{"formula": "orthorhombic Mo2C (molybdenum carbide)", "sg": "Pbcn", "case": "boron interstitial defect, under 1 bar each of B2H6 and H2, if no compound forms", "xc": "PBEsol on rescaled r2SCAN geometries", "remark": "not checked against measurements; beyond the dilute limit, so only a formal value", "log10 of the boron solubility (atoms per host atom) at 400 °C": 0.5, "log10 of the boron solubility (atoms per host atom) at 800 °C": 2.1}
{"formula": "tetragonal Nb4N3 (niobium nitride)", "sg": "I4/mmm", "case": "boron interstitial defect, under 1 bar each of B2H6 and H2, if no compound forms", "xc": "RPBE on rescaled r2SCAN geometries", "remark": "not checked against measurements; beyond the dilute limit, so only a formal value", "log10 of the boron solubility (atoms per host atom) at 100 °C": 15.8, "log10 of the boron solubility (atoms per host atom) at 400 °C": 10.6, "log10 of the boron solubility (atoms per host atom) at 800 °C": 8.3}